DFT results

Compound & System & Functional & d$_{min}$(Al-N) to the leaving ligand in the reactant [Å] & Longest Al-N contact to the leaving ligand before dissociation, in the reactant [Å] & Overall Wiberg-Mayer bond order between the leaving ligand and the rest of the complex & q$_{Bader}$(leaving ligand) in the reactant [e] & Vertical bond dissociation energy, electronic energy only [kJ mol⁻¹] \\
\hline
gas-phase reaction AlMe2(Me-amd) → AlMe2 + Me-amd & Me-amd: N,N'-dimethylacetamidinato & PBE0-D3(BJ) & 1.939 & 1.943 & 0.98 & -0.83 & 524 \\